DFT results

GW (G0W0 from r²SCAN) run on rhombohedral InAlO3 in R3c, No. 161 finished: calculated smallest direct gap = 4.468 eV
HSE run on MnNi3 in I4/mmm, (100) surface, 3.5 Å film finished: magnetic moment = 1.79 μB/atom
r²SCAN+D3(BJ)+SOC run on trigonal HfZr2PtTe8 in P3m1, No. 156, neutral Zr vacancy (site 1 of 2), 36-atom cell finished: density of states within about 0.4 eV of the Fermi level = 0.375 states/eV per atom
HSE run on tetragonal HfAgZn (110) in I4mm, No. 107, 10.8 Å film finished: calculated band gap = 0.00 eV
r²SCAN run on trigonal PdAg5Sn2 (11-20) in P3m1, No. 156, 6.1 Å film finished: work function = 4.26 eV
MEAM (force field) run on rhombohedral FeCoNi3 in R3m, No. 160 finished: lowest optical phonon at the zone centre (negative if imaginary) = 84.11 cm⁻¹
DD-RSH-CAM run on Lu2C3N6 in R32, As substituting for N, 1 in 18 finished: calculated widest gap near the Fermi level = 4.792 eV, calculated gap between filled and empty levels = 4.792 eV
MVS run on MgSc2Pd3 in P4/mmm, (110) surface, 9.3 Å film finished: density of states within about 0.2 eV of the Fermi level = 0.518 states/eV per atom
GGA-PBEsol run on orthorhombic Cu2Al (001) in Cmcm, No. 63, 8.5 Å film finished: surface energy = 1.36 J/m2
HSE run on FrRbSb3 in Fmmm, neutral Rb-on-Fr antisite, 30-atom cell finished: largest shift of a host atom = 0.079 Å
HISS run on monoclinic CuBSSe (010) in Cc, No. 9, 3.6 Å film finished: calculated smallest direct gap = 3.290 eV
MS2 run on Pd9Sn2Bi in P4/mmm, Cd substituting for Sn, 25% Cd (remark: doubtful: the average over energy may be far from the value at the Fermi level itself, and can even change the other way) finished: density of states within about 0.4 eV of the Fermi level = 0.464 states/eV per atom